Formula; Case; Functional; Remark; Energy change on moving the solute from a substitutional site in bulk Au to the most stable segregation site [eV]
Pb at the Σ5 (310)[001] symmetric tilt grain boundary in fcc Au; one solute atom per 0.54 nm²; PBEsol; the same calculation in r2SCAN missed its lab check; -1.03